Task: estimate the PBEsol result for B3N2P in Imm2 (+3.6% biaxial strain in the (100) plane, other dimensions held).
Answer: average nearest-neighbour interatomic distance 1.692 Å, minimum first-shell coordination distance d_min of P 1.876 Å and largest P–ligand distance in the first coordination shell 1.979 Å

Q: What does r²SCAN give for TiRh2 in Cmmm (+1% biaxial strain in the (001) plane, other dimensions held)?
A: The average nearest-neighbour interatomic distance is 2.651 Å, the minimum first-shell coordination distance d_min of Rh is 2.615 Å and the largest Rh–ligand distance in the first coordination shell is 2.864 Å.

Task: estimate the PBEsol result for Ag₂AlAsS₄ in P1 (+2.4% biaxial strain in the (001) plane, other dimensions held).
Answer: average nearest-neighbour interatomic distance 2.336 Å, minimum first-shell coordination distance d_min of S 2.212 Å and largest S–ligand distance in the first coordination shell 2.801 Å

Q: What does PBEsol give for CsInS2 in R-3m (on the lattice of TlInS2)?
A: The average nearest-neighbour interatomic distance is 2.751 Å and the average distance from the Cs site to its 6 nearest neighbors is 3.201 Å.